Li6Bi2SC4O16 [Fd-3] by MACE-MPA-0 (machine-learned potential) -> formation energy per atom -1.72 eV per atom
rhombohedral BaGe₂Pt [R3̄m] by optB88-vdW (remark: doubtful: it includes the strain energy of another functional's geometry) -> formation energy per atom -0.73 eV per atom
cubic GaMn₂Mo [Fm3̄m] by MACE-MPA-0 (machine-learned potential) -> formation energy per atom -0.15 eV per atom
monoclinic MoNi₂Te₆ [C2/m] by HSE06 (remark: not the ground state; doubtful: it includes the strain energy of another functional's geometry) -> formation energy per atom -0.20 eV per atom
orthorhombic magnesium gallate [Cmce] by HSE06 -> formation energy per atom -2.20 eV per atom
tetragonal Al₄Co₂CuRu [I4/mmm] by GGA-PBEsol -> formation energy per atom -0.55 eV per atom
tetragonal Ir₃Mg₄Pd₃Ta₂ [P4/mmm] by r2SCAN+rVV10 -> formation energy per atom -0.51 eV per atom
Hf2Ti2BiSb [I4mm] by vdW-DF-cx (remark: doubtful: it includes the strain energy of another functional's geometry) -> formation energy per atom -0.36 eV per atom
tetragonal Cd₂Mg₂Sr [I4/mmm] by GGA-PBEsol -> formation energy per atom -0.21 eV per atom
In4Al3As4Sb3 [R3m] by PET-OMAD-S (machine-learned potential) -> formation energy per atom -0.17 eV per atom
tetragonal TaV₄W₄ [I4/mmm] by SevenNet-0 (machine-learned potential) -> formation energy per atom -0.17 eV per atom
tetragonal Ba₃In₂O₅Se [P4/mmm] by r²SCAN -> formation energy per atom -2.37 eV per atom
trigonal BaO₆PRh [P3̄1c] by r²SCAN -> formation energy per atom -1.92 eV per atom
orthorhombic ReTaTe₄ [Pmmn] by rev-vdW-DF2 -> formation energy per atom -0.19 eV per atom
ZnPo [Fm-3m] by PET-MAD-S 1.6 (machine-learned potential) -> formation energy per atom -0.10 eV per atom
W2CoNi2Si4 [P3m1] by LDA -> formation energy per atom -0.12 eV per atom
hexagonal Hf₂N₂Se [P6₃/mmc] by optB86b-vdW -> formation energy per atom -1.84 eV per atom
HfRu2Cu [P4/mmm] by LAK -> formation energy per atom -0.24 eV per atom
InAl4AsPSb3 [Cm] by GGA-PBEsol -> formation energy per atom -0.21 eV per atom
tetragonal B₂Hf₃ [P4/mbm] by r2SCAN+SOC -> formation energy per atom -0.48 eV per atom
orthorhombic AsCs₂Tl [Amm2] by GGA-PBEsol -> formation energy per atom -0.30 eV per atom
rhombohedral Br₆SnZn [R3̄] by HSE06 (remark: doubtful: it includes the strain energy of another functional's geometry) -> formation energy per atom -0.75 eV per atom
tetragonal Cl₅MnTl₃ [I4/mcm] by GGA-PBEsol -> formation energy per atom -1.01 eV per atom
IrCo2Cu2Al [Imm2] by HSE06 (remark: doubtful: it includes the strain energy of another functional's geometry) -> formation energy per atom -0.13 eV per atom
cubic GaLiPtTi [F4̄3m] by RPA@r2SCAN -> formation energy per atom -0.82 eV per atom
rhombohedral Ga₃Mg₂Mn [R3̄m] by r²SCAN -> formation energy per atom -0.20 eV per atom
trigonal Cd₄OTe₃ [P3m1] by GGA-PBEsol -> formation energy per atom -0.37 eV per atom
PtSbSe [P213] by WC (remark: doubtful: it includes the strain energy of another functional's geometry) -> formation energy per atom -0.45 eV per atom
orthorhombic cadmium zirconate [Pnma] by SOGGA -> formation energy per atom -2.46 eV per atom
CsLaZnF6 [P312] by GGA-PBEsol -> formation energy per atom -3.15 eV per atom
tetragonal Cd₂RhV₅ [P4̄m2] by GGA-PBEsol -> formation energy per atom 0.16 eV per atom
tetragonal P₂SiSn [I4̄2d] by RPA@r2SCAN -> formation energy per atom 0.06 eV per atom